DFT results

## NdRh3C [Pm-3m], +0.75% biaxial strain in the (001) plane
revPBE results
remark: doubtful
density of states within about 0.2 eV of the Fermi level: 0.179 states/eV per atom

## 4H-SiC [#186]
GGA-PBE results
lattice constant a: 3.093 Å
lattice constant c: 10.13 Å
density: 3.174 g/cm³
mean distance to the nearest neighbour: 1.894 Å
measured: a = 3.08 Å (4H, may contain about 1 at% Al, X-ray diffraction), density 3.21 g/cm³ (4H)